{"formula": "monoclinic Ba2Cu4Zn5 (001)", "sg": "C2/m, monoclinic", "case": "6.2 Å thick", "xc": "BLYP", "remark": "doubtful", "density of states within about 0.2 eV of the Fermi level [states/eV per atom]": 0.630}
{"formula": "tetragonal Ir4Ni (100)", "sg": "I4/m, tetragonal", "case": "6.0 Å thick", "xc": "vdW-DF3-opt2", "density of states within about 0.2 eV of the Fermi level [states/eV per atom]": 1.562}
{"formula": "orthorhombic RuN2 (001)", "sg": "Pnnm, orthorhombic", "case": "6.7 Å thick", "xc": "WC", "density of states within about 0.2 eV of the Fermi level [states/eV per atom]": 0.407}
{"formula": "tetragonal Hf4Rh3Zn (100)", "sg": "I4/mmm, tetragonal", "case": "9.2 Å thick", "xc": "HSE06", "density of states within about 0.2 eV of the Fermi level [states/eV per atom]": 0.437}
{"formula": "hexagonal LaAuGe (11-20)", "sg": "P-6m2, hexagonal", "case": "8.8 Å thick", "xc": "PBEsol", "density of states within about 0.2 eV of the Fermi level [states/eV per atom]": 0.676}
{"formula": "trigonal Mo2CoNi2Si4 (11-20)", "sg": "P-3m1, trigonal", "case": "3.8 Å thick", "xc": "PBEsol", "density of states within about 0.2 eV of the Fermi level [states/eV per atom]": 0.947}
{"formula": "tetragonal Ta2Ru3Al (101)", "sg": "P4/mmm, tetragonal", "case": "5.9 Å thick", "xc": "AM05", "density of states within about 0.2 eV of the Fermi level [states/eV per atom]": 0.789}
{"formula": "tetragonal V2Au3", "sg": "P4/nmm, tetragonal", "xc": "PBEsol", "remark": "doubtful: the cells may be in different spin or electronic states, so their differences needn't come from the stated change", "density of states within about 0.2 eV of the Fermi level [states/eV per atom]": 0.887, "spin polarisation near the Fermi level [%]": 30.96}
{"formula": "Ti2PtNiAl2", "sg": "P-6m2", "case": "(11-20) surface, 4.3 Å film", "xc": "r²SCAN", "density of states within about 0.2 eV of the Fermi level [states/eV per atom]": 1.083}
{"formula": "rhombohedral Co2Sb3 (10-11)", "sg": "R-3c, rhombohedral", "case": "10.5 Å thick", "xc": "r²SCAN", "density of states within about 0.2 eV of the Fermi level [states/eV per atom]": 0.811}
{"formula": "monoclinic Au2Cu3Al2 (001)", "sg": "C2/m, monoclinic", "case": "12.6 Å thick", "xc": "r²SCAN+SOC", "density of states within about 0.2 eV of the Fermi level [states/eV per atom]": 0.364}
{"formula": "orthorhombic La2Ni2Zn (100)", "sg": "Immm, orthorhombic", "case": "6.5 Å thick", "xc": "PBEsol", "density of states within about 0.2 eV of the Fermi level [states/eV per atom]": 0.857}
{"formula": "SrZn2Al5", "sg": "Immm", "xc": "r²SCAN", "density of states within about 0.2 eV of the Fermi level [states/eV per atom]": 0.228}
{"formula": "cubic Nb3Rh", "sg": "Fm-3m, cubic", "xc": "HISS+SOC", "density of states within about 0.2 eV of the Fermi level [states/eV per atom]": 0.435, "mean Fermi velocity [10⁵ m/s]": 4.011}
{"formula": "orthorhombic BaIr2In5 (100)", "sg": "Immm, orthorhombic", "case": "8.7 Å thick", "xc": "r²SCAN", "density of states within about 0.2 eV of the Fermi level [states/eV per atom]": 0.609}
{"formula": "tetragonal Ru5GeSi4", "sg": "P4/mmm, tetragonal", "xc": "r²SCAN", "density of states within about 0.2 eV of the Fermi level [states/eV per atom]": 0.096}